{"formula": "In-Zn-O in the amorphous phase (In:Zn at. ratio 2:1)", "case": "nearest metal to an H on metal at an O vacancy holding two H (charge 0)", "xc": "HSE06 ΔSCF on r²SCAN geometries", "remark": "not checked against measurements; a learned potential made the glass; some sites aren't minima in HSE06; some sites include a lasting rearrangement of the glass", "mean In 3d core-level binding-energy shift over 12 In sites (relative to the In mean in the defect-free film) [eV]": -0.07, "min. ΔBE(In 3d) (12 In sites, vs. mean In BE of the defect-free film) [eV]": -0.57, "In 3d core-level binding energy shift relative to the In average in the defect-free film (maximum over 12 sites where the atom is In) [eV]": 0.27, "dispersion (1 s.d.) of indium 3d core-level shifts among the 12 such sites occupied by indium [eV]": 0.28, "ΔBE(In 3d) vs. the defect-free film's In mean, avg. of the 6 sites bonded to 4 O + 1 H [eV]": 0.07, "ΔBE(In 3d) vs. the defect-free film's In mean, avg. of the 5 sites bonded to 5 O + 1 H [eV]": -0.30}
{"formula": "amorphous mixed oxide of indium, gallium and zinc in the atomic proportions 10:1:1", "case": "In atom (neighbours O at 2.05, 2.07, 2.08 and 2.13 Å; nearest metal In at 3.19 Å; 2.28 Å from the defect) at an O vacancy (charge +2; the missing O was bonded to 4 In; nearest metals In at 2.3 Å, In at 2.5 Å, In at 2.5 Å, In at 3.1 Å and In at 3.6 Å)", "xc": "LAK ΔSCF on r²SCAN geometries", "remark": "not checked against measurements; a learned potential made the glass; without the cell's charged background, about 0.2 eV higher per unit of positive charge", "In 3d binding energy relative to the average for indium in the defect-free film [eV]": 0.67}
{"formula": "CuAu-I ordered InGaAs2", "sg": "P-4m2", "case": "vacancy on the In sublattice paired with S on the As site, In and Ga in alternate (001) planes (the real alloy is mostly random), charge -2, atom: In with 1 S at 2.58 Å and 3 As at 2.63 to 2.64 Å, 2.6 Å from the defect", "xc": "PBEsol ΔSCF on r²SCAN geometries", "remark": "such values missed their lab check, which had only other elements; one k-point can split like atoms by about 0.3 eV", "ΔBE(In 3d) vs. defect-free bulk [eV]": -0.10}
{"formula": "In-Ga-O in the amorphous phase (In:Ga at. ratio 2:1)", "case": "In atom (neighbours O at 2.11, 2.15, 2.19, 2.19 and 2.26 Å; H at 1.88 Å; nearest metal Ga at 3.05 Å; 1.88 Å from the defect) at an O vacancy holding one H (charge -1; as H on metal; the missing O was bonded to 4 In; nearest metals In at 2.1 Å, In at 2.2 Å, In at 2.3 Å, In at 2.4 Å and Ga at 2.7 Å)", "xc": "HSE06 ΔSCF on r²SCAN geometries", "remark": "not checked against measurements; a learned potential made the glass; it may ionize in a larger cell; metals trap two of the electrons, and in HSE06 such forms are almost never as stable as charge +1; without the cell's charged background, about 0.2 eV higher per unit of positive charge", "In 3d binding energy relative to the average for indium in the defect-free film [eV]": -0.36}
{"formula": "amorphous In-Zn oxide (In:Zn = 1:2)", "case": "In atom (neighbours O at 2.12, 2.14, 2.15, 2.30 and 2.34 Å; nearest metal Zn at 3.18 Å), defect-free, quenched sample 7", "xc": "LAK ΔSCF on r²SCAN geometries", "remark": "not checked against measurements; a learned potential made the glass", "In 3d binding energy relative to the average for indium in the defect-free film [eV]": 0.54}
{"formula": "amorphous mixed oxide of indium, gallium and zinc in the atomic proportions 3:2:1", "case": "In atom (neighbours O at 1.98, 2.09, 2.12, 2.20 and 2.29 Å; nearest metal Ga at 2.93 Å; 2.26 Å from the defect) at an O vacancy (charge +2; the missing O was bonded to 1 In, 2 Ga and 1 Zn; nearest metals In at 2.3 Å, Zn at 2.4 Å, Ga at 2.6 Å, Ga at 2.7 Å and Ga at 3.1 Å)", "xc": "LAK ΔSCF on r²SCAN geometries", "remark": "not checked against measurements; a learned potential made the glass; without the cell's charged background, about 0.2 eV higher per unit of positive charge", "In 3d binding energy relative to the average for indium in the defect-free film [eV]": 0.24}
{"formula": "amorphous In-Ga-Zn oxide (In:Ga:Zn = 5:1:6)", "case": "In atom (with a share of the trapped electrons; neighbours O at 2.07, 2.17 and 2.18 Å; nearest metal In at 2.89 Å; 1.57 Å from the defect) at an O vacancy with one H 2.6 Å away (charge -1; as H on metal; the missing O was bonded to 2 In and 2 Zn; the metals nearest to the vacant site are In at 1.6 Å, In at 1.9 Å, Zn at 2.6 Å, Zn at 2.7 Å and Zn at 2.9 Å)", "xc": "r²SCAN ΔSCF", "remark": "not checked against measurements; a learned potential made the glass; it may ionize in a larger cell; metals trap two of the electrons, and in HSE06 such forms are almost never as stable as charge +1; without the cell's charged background, about 0.2 eV higher per unit of positive charge", "In 3d binding energy relative to the average for indium in the defect-free film [eV]": -0.62}
{"formula": "amorphous mixed oxide of indium, gallium and zinc in the atomic proportions 3:1:2", "case": "In atom (neighbours O at 2.08, 2.16, 2.20 and 2.29 Å; H at 1.79 Å; nearest metal In at 3.01 Å; 1.79 Å from the defect) at an O vacancy holding two H (charge 0; as two H on metals; the missing O was bonded to 4 In; nearest metals In at 2.1 Å, In at 2.2 Å, In at 2.5 Å, In at 2.5 Å and Ga at 3.6 Å)", "xc": "LAK ΔSCF on r²SCAN geometries", "remark": "not checked against measurements; a learned potential made the glass", "In 3d binding energy relative to the average for indium in the defect-free film [eV]": 0.21}
{"formula": "In-Ga-O in the amorphous phase (In:Ga at. ratio 1:1)", "case": "In atom (neighbours O at 2.07, 2.07, 2.13, 2.17 and 2.18 Å; nearest metal Ga at 3.14 Å; 2.66 Å from the defect) at interstitial H (charge +1; as a hydroxyl; nearest metals In at 2.7 Å, In at 2.7 Å, In at 2.8 Å, Ga at 3.0 Å and Ga at 3.4 Å)", "xc": "r²SCAN ΔSCF", "remark": "not checked against measurements; a learned potential made the glass; without the cell's charged background, about 0.2 eV higher per unit of positive charge", "In 3d binding energy relative to the average for indium in the defect-free film [eV]": 0.34}
{"formula": "amorphous In-Ga-Zn oxide (In:Ga:Zn = 4:1:1)", "case": "In atom (neighbours O at 2.14, 2.21, 2.21, 2.21, 2.28 and 2.29 Å; nearest metal Ga at 3.05 Å; 3.4 Å from the defect) at interstitial H (charge +1; as a hydroxyl; nearest metals Zn at 2.3 Å, Ga at 2.5 Å, In at 2.6 Å, In at 3.4 Å and In at 3.4 Å)", "xc": "LAK ΔSCF on r²SCAN geometries", "remark": "not checked against measurements; a learned potential made the glass; includes a lasting rearrangement of the glass; without the cell's charged background, about 0.2 eV higher per unit of positive charge", "In 3d binding energy relative to the average for indium in the defect-free film [eV]": 0.14}
{"formula": "amorphous InGaZnO4 generated with a cooling rate of 270 K/ps", "case": "In atom (neighbours O at 2.07, 2.13, 2.15, 2.17 and 2.17 Å; nearest metal Ga at 3.08 Å; 3.81 Å from the defect) at interstitial H (charge +1; as a hydroxyl; nearest metals Zn at 2.6 Å, In at 2.6 Å, In at 2.7 Å, Zn at 2.9 Å and Ga at 3.2 Å)", "xc": "HSE06 ΔSCF on r²SCAN geometries", "remark": "not checked against measurements; a learned potential made the glass; includes a lasting rearrangement of the glass; without the cell's charged background, about 0.2 eV higher per unit of positive charge", "In 3d binding energy relative to the average for indium in the defect-free film [eV]": 0.36}
{"formula": "bixbyite indium oxide", "case": "N on the O site paired with Hf on the In site, charge 0, on the In site with 6 O at 2.13 to 2.23 Å, atom: In with 1 N at 2.13 Å and 5 O at 2.17 to 2.27 Å, 2.1 Å from the defect", "xc": "HSE06 ΔSCF on r²SCAN geometries", "remark": "such values missed their lab check, which had only other elements", "In 3d core-level shift relative to the same site in the perfect crystal [eV]": -0.33, "In 3d core-level binding energy shift relative to the average over In sites in the perfect crystal [eV]": -0.32}
{"formula": "amorphous mixed oxide of indium, gallium and zinc in the atomic proportions 1:1:4", "case": "In atom (with a share of the trapped electrons; neighbours O at 2.17, 2.28, 2.29 and 2.44 Å; H at 2.02 Å; nearest metal In at 2.80 Å; 2.02 Å from the defect) at an O vacancy with one H 3.6 Å away (charge -1; as H on metal; the missing O was bonded to 2 In and 2 Zn; the metals nearest to the vacant site are In at 1.8 Å, In at 2.1 Å, Zn at 2.3 Å, Zn at 2.4 Å and In at 3.5 Å)", "xc": "r²SCAN ΔSCF", "remark": "not checked against measurements; a learned potential made the glass; it may ionize in a larger cell; metals trap two of the electrons, and in HSE06 such forms are almost never as stable as charge +1; without the cell's charged background, about 0.2 eV higher per unit of positive charge", "In 3d binding energy relative to the average for indium in the defect-free film [eV]": -0.65}
{"formula": "amorphous mixed oxide of indium, gallium and zinc in the atomic proportions 1:2:1", "case": "In atom (with a share of the trapped electrons; neighbours O at 2.16, 2.24, 2.26, 2.48 and 2.49 Å; nearest metal Ga at 2.72 Å; 2.92 Å from the defect) at interstitial H (charge -1; as a hydroxyl; nearest metals Ga at 2.3 Å, Ga at 2.4 Å, In at 2.5 Å, Ga at 2.6 Å and In at 2.9 Å)", "xc": "r²SCAN ΔSCF", "remark": "not checked against measurements; a learned potential made the glass; metals trap two of the electrons, and in HSE06 such forms are almost never as stable as charge +1; includes a lasting rearrangement of the glass; without the cell's charged background, about 0.2 eV higher per unit of positive charge", "In 3d binding energy relative to the average for indium in the defect-free film [eV]": -0.02}
{"formula": "In-Zn-O in the amorphous phase (In:Zn at. ratio 5:1)", "case": "In atom (neighbours O at 2.07, 2.17, 2.19 and 2.20 Å; H at 1.87 Å; nearest metal In at 3.04 Å; 1.87 Å from the defect) at interstitial H (charge -1; as H on metal; nearest metals In at 1.9 Å, In at 2.0 Å, Zn at 2.7 Å, In at 3.2 Å and In at 3.4 Å)", "xc": "r²SCAN ΔSCF", "remark": "not checked against measurements; a learned potential made the glass; usually not the lowest form at this charge; without the cell's charged background, about 0.2 eV higher per unit of positive charge", "In 3d binding energy relative to the average for indium in the defect-free film [eV]": 0.26}
{"formula": "amorphous In-Ga-Zn oxide (In:Ga:Zn = 2:3:1)", "case": "In atom (neighbours O at 2.13, 2.18, 2.22, 2.25 and 2.41 Å; H at 1.90 Å; nearest metal Zn at 3.20 Å; 1.9 Å from the defect) at interstitial H (charge -1; as H on metal; nearest metals In at 1.9 Å, In at 2.0 Å, Ga at 3.0 Å, Ga at 3.2 Å and In at 3.4 Å)", "xc": "HSE06 ΔSCF on r²SCAN geometries", "remark": "not checked against measurements; a learned potential made the glass; the structure isn't a minimum in HSE06; usually not the lowest form at this charge; without the cell's charged background, about 0.2 eV higher per unit of positive charge", "In 3d binding energy relative to the average for indium in the defect-free film [eV]": 0.01}